Simulation summary

We ran PBEsol on rescaled r2SCAN geometries on a freestanding [111]-oriented nanowire, 0.63 nm in diameter, of Nb3Al (#223) (16 atoms per unit cell, composition Al4Nb12) (remark: partly reconstructed from the ideal cut; functionals differ widely on its moments; its moments gain little, and may vanish with more k-points) and found that its broadened density of states at the Fermi level (E_F in the band gap) is 0.380 states/(eV atom). When Be on Ga's site next to Si on In's site in CuAu-I ordered InGaAs2 (P-4m2) (In and Ga in alternate (001) planes (the real alloy is mostly random), charge 0, atom: Be with 4 As at 2.29 to 2.41 Å, part of the defect) is calculated with HSE06 ΔSCF on r2SCAN geometries (remark: such values missed their lab check, which had only other elements; one k-point can split like atoms by about 0.3 eV), the Be 1s XPS chemical shift vs. Be on the Ga site (q = -1) is 0.34 eV. We ran rev-vdW-DF2 on a 2-atom Fe cluster on bare MgO(100) (lowest form found, unreacted with the surface) (remark: the same calculation in r2SCAN+rVV10 missed its lab check) and found that its energy released per atom when isolated adatoms aggregate into the cluster (positive if exothermic) is 0.72 eV, its energy cost of splitting off one atom as an isolated adatom is 1.44 eV, its formation energy per metal atom (reference: bulk metal) is 2.87 eV and its average binding energy per atom of the supported cluster, free-atom reference (positive = bound) is 2.16 eV. We ran optB88-vdW on rev-vdW-DF2 geometries on an ordered monolayer of the carboxylic acid C5H10O2 (R-COOH → RCOO* + ½ H2, R = butyl) on bare (0001)-oriented rhenium surface (remark: not checked against measurements; a small difference, which magnifies errors) and found that its energy change per molecule added on taking the packing density from 3.81 to 4.36 per nm² (negative if energy is released) is -2.4 eV and its energy change per molecule added on taking the packing density from 4.36 to 5.08 per nm² (negative if energy is released) is -1.6 eV. When I on As's site in luzonite Ga3AlAs4 (P-43m) (an ordered alloy) is calculated with DFT-HSE06, the distance between I and its nearest neighbor Al in the +2 charge state is 2.76 Å, the distance of the I atom from the lattice site, charge +2 is 0.01 Å, the distance between I and its nearest neighbor Al in the 0 charge state is 2.71 Å and the distance of the I atom from the lattice site, charge 0 is 0.11 Å. We ran r2SCAN on r2SCAN+rVV10 geometries on 2H-MoS2 (P63/mmc) with Ti on 12.5% of the Mo sites (2.3×10²¹ cm⁻³) (bulk layered crystal, periodic array of neutral dopants, at the undoped r2SCAN+rVV10 lattice, no spin-orbit coupling) (remark: not checked against measurements) and found that its doping-induced energy shift of the bottom level of the split CB edge manifold is 0.117 eV, its spectral weight of the lowest level of the split conduction band edge is 68 %, its energy shift on doping of the second-lowest component of the split conduction band minimum is 0.231 eV and its Bloch spectral weight of the next-to-lowest level of the split CB edge is 21 %. When the reaction 5 MoCl4(g) + 29/3 SiH3CH3(g) → Mo5Si3(s) + 20/3 SiCl3CH3(g) + 13 H2(g) + 3 CH4(g) is calculated with r2SCAN+rVV10//rev-vdW-DF2 (remark: this method missed its lab check, putting depositions too far uphill), the ZPE-uncorrected reaction energy (electronic energies only) is -18.78 eV, the ΔG at 200 °C with each gas at 1 bar is -21.52 eV, the ΔG at 300 °C with each gas at 1 bar is -22.05 eV and the ΔG at 400 °C with each gas at 1 bar is -22.60 eV. We ran r2SCAN ΔSCF on r2SCAN+rVV10 geometries on a C atom (in a molecule with no bond to the surface; bonded to O and 2 C; one of 2 alike) of intact adsorbed hexafluoroacetylacetone (enol) on α-cristobalite SiO2(101) surface with 4.9 single silanol groups per nm² (θ = 0.61 nm⁻²) (remark: not checked against measurements) and found that its initial-state part of the C 1s shift (relative to C bonded to O and 2 C in gaseous Hhfac, a mean over 2 such atoms) is 0.66 eV. We ran DFT-r2SCAN on Pb substituting for Ge at an undissociated screw dislocation in Ge (#227) (Burgers vector 1/2⟨110⟩, line along ⟨110⟩, core structure: glide set, reconstructed with a double period, one defect per 16.1 Å of line) (remark: this method missed its lab check in Si; the clean core has a lower form, which was corrected for; the clean dislocation would itself be charged) and found that its E_b to the dislocation (q = 0, E_b > 0 attractive) is 0.34 eV. We ran DFT-HSE06 on Ta in an interstitial position in B-Nb2O5 (#15) (remark: a lower state may be missing; spin-orbit coupling matters here, and is left out; less sure for a partly filled d or f shell; a charge may not be stable; the host's gap is unsure; the guest may have taken a host atom's site; this method missed its lab check) and found that its E_c − ε(3+/2+) is 0.57 eV. When the ligand transfer O* + TaF5 → O-TaF4* + F*, which hands F to a top Zn atom (originally bonded to 3 O) on ZnO(10-10) (wurtzite, P6_3mc, bare surface) (1.34 nm² supercell) is calculated with ωB97M-V//r2SCAN+rVV10 (remark: not checked against measurements), the pre-reaction adsorption energy, negative for a bound state is -3.26 eV, the energy of the product relative to the separated reactants is -2.23 eV and the best-site reaction energy, ΔE_r, with the separated reactants as the zero of energy is -2.79 eV. We ran LAK on r2SCAN geometries on anatase TiO2 (I41/amd) with H on 0.781% of the O sites (4.6×10²⁰ cm⁻³) (periodic array of neutral dopants, at the undoped r2SCAN lattice, no spin-orbit coupling) (remark: not checked against measurements) and found that its band velocity renormalization v/v_undoped at the Fermi surface (corrected for Brillouin-zone folding) is 0.94, its spectral weight retained by the unfolded band at E_F is 97 %, its hydrogen admixture in the band at the Fermi energy is 0.0 % and its site-projected band weight at the Fermi surface (replaced atom, before doping) is 0.0 %. We ran r2SCAN on r2SCAN+rVV10 geometries on a free-standing rutile (P42/mnm) TiO2(110) slab with 6 cation layers (2 × 1 lateral supercell, no passivation, Ga_Ti ×2 and V_O ×1 per 38 Å² cell, dopants in the outermost cation plane) (remark: not checked against measurements) and found that its solution energy (taking up β-Ga2O3 and giving off rutile TiO2) is 0.626 eV per Ga and its ΔE_vac(doped) − ΔE_vac(undoped) with ΔE_vac taken as dopant-side face minus far face is -0.34 eV. We ran r2SCAN on HSE06 geometries on substitutional Ca on the Zr site next to an O vacancy in monoclinic ZrO2 (charge -1, spin 1/2, on the O site with 3 Zr at a mean 2.09 Å, about C1 symmetry, nucleus: Zr with 6 O at 2.05 to 2.27 Å, 3.48 Å from the atom with the most spin) and found that its site spin magnetisation (Voronoi-cell integration) is 0.244 electrons. When the dissociation of adsorbed N2H4 into 2 adsorbed NH2 on Mo(110) with 12.5 preadsorbed CO per nm² (supercell area of 1.12 nm²) is calculated with RPBE//rev-vdW-DF2 (remark: not checked against measurements), the ΔE of reaction with adsorbates at infinite separation is -0.97 eV. We ran DFT-r2SCAN on interstitial oxygen near the interface between amorphous HfO2 and the underlying amorphous In3GaZn2O8 (depth 1.0 Å in a-HfO2 from interface 1, q = +2: 2 Hf, 1 O and 1 Zn neighbours, q = -2: 1 Hf, 1 In and 1 Zn neighbours) (remark: one site in one model; the same calculation in HSE06 missed its lab check) and found that its effective U for charge state 0 is 0.61 eV and its effective U for charge state -1 is -0.36 eV. When Pt(PF3)4(g) + 4 H2O2(g) → Pt(s) + 4 POF3(g) + 4 H2O(g) is calculated with optB88-vdW//rev-vdW-DF2 (remark: this method missed its lab check, putting depositions too far uphill), the ZPE-uncorrected reaction energy (electronic energies only) is -13.48 eV, the ΔG at 200 °C with each gas at 1 bar is -15.40 eV, the ΔG at 300 °C with each gas at 1 bar is -15.77 eV and the ΔG at 400 °C with each gas at 1 bar is -16.12 eV. We ran TASK on r2SCAN geometries on InAlP2 (P-4m2) with Sn on 6.25% of the In sites (6.8×10²⁰ cm⁻³) (ordered alloy, periodic array of neutral dopants, at the undoped r2SCAN lattice, no spin-orbit coupling) (remark: not checked against measurements; its carriers are neither clearly free nor bound) and found that its calculated mean energy of the in-gap dopant band (majority spin, VBM = 0) is 2.21 eV, its calculated energy of the in-gap impurity band bottom in the majority-spin channel with respect to the valence band edge is 1.97 eV, its calculated energy from the top of the valence band to the top of the majority-spin impurity band within the bandgap is 2.30 eV, its filling fraction of the dopant-induced majority-spin band in the gap is 91 %, its dopant (Sn) contribution to the spin-majority defect band in the gap is 27 % and its in-gap IB weight on the NN atoms of Sn (majority spin, ↑) is 43 %. When an H atom (neighbours Zn at 1.65 Å (which has 3 O), Zn at 1.73 Å (4 O); nearest O at 2.20 and 2.61 Å) at interstitial H (charge -1; as H on metal; nearest metals Zn at 1.6 Å, Zn at 1.7 Å, Ga at 2.5 Å, Zn at 2.5 Å and Ga at 3.0 Å) in amorphous phase of In-Ga-Zn-O with 2:1:3 cation stoichiometry is calculated with LAK on r2SCAN geometries (remark: such values missed their lab check, which had only other elements; a learned potential made the glass; usually not the lowest form at this charge), the ²H quadrupolar coupling constant (C_Q) is 0.043 MHz and the EFG asymmetry parameter η is 0.80. When a polar o-phase (Pca21) Hf0.5Zr0.5O2 (111) layer between two grounded Pt (111) contacts (6 cation planes thick, ordered alloy, fcc Pt strained to fit the film, abrupt single-domain model, polarization counted from cubic fluorite, with 1/2 N added for each outermost cation at its top interface, polarized toward the top interface) is calculated with LDA on r2SCAN+rVV10 geometries (remark: not checked against measurements; an electrode reconstructed; an electrode reconstructed in the reference capacitor), the top-interface n-type SBH change from its stoichiometric value is -0.27 eV. We ran rev-vdW-DF2 on the band of the C-H stretch of CH3 bonded to three Ru (one mode per cell) at the reacting site after the step AlMe2(OiPr) → AlMe(OiPr)* + Me* on Ru(0001) with no preadsorbed species (1.0 nm² surface cell) (remark: the product may have lower forms) and found that its ⟨d⟩ of the stretching bonds is 1.125 Å. When the recoil ejection of Al from the surface of clean Al(111) + 7.3 O/nm² (0 K, 0.83 nm² cell, one trajectory: Al kicked outward along the normal with 7.078 eV, 8 Al-Al and 2 Al-O bonds to the surface, 0.70 Å below the topmost atom) is calculated with r2SCAN molecular dynamics, the potential energy change at 64.46 fs is 4.68 eV, the potential energy change at 81.3 fs is 5.35 eV, the potential energy change at 102.3 fs is 5.44 eV and the potential energy change at 126.3 fs is 5.71 eV. When N on As's site with added H near the interface of Al2O3 on As-terminated In0.5Ga0.5As(001) (3.8 Å into the In0.5Ga0.5As from its upper (001) interface with Al2O3, arsenic-terminated (interface 1)) is calculated with HISS (remark: one site in one model; a metastable level in HSE06; the same calculation in HSE06 missed its lab check), the (+1/0) charge transition level above the VBM of In0.5Ga0.5As is 0.84 eV. When an O atom (bonded to 3 Al at 1.87 to 1.93 Å and 1 Ti at 2.20 Å; bonded to the added Al; 2.1 Å into the amorphous Al2O3 from the electrode's outer plane) at Al on N's site (2.1 Å into the amorphous Al2O3 from the electrode's outer plane) in a stack of sandwich of non-crystalline Al2O3 between TiN(001) slabs (oxygen content raised by 5.2 atoms per nm²) is calculated with LAK ΔSCF on r2SCAN geometries (remark: atoms' shifts narrowly missed their lab check; one small model of the interface; the stack has a lower, rebuilt form; includes a wider rearrangement of the stack; atoms move off their sites; the oxide's binding energies are probably too high), the Fermi-level-referenced O 1s binding energy (calibrated with one measured line) is 532.04 eV.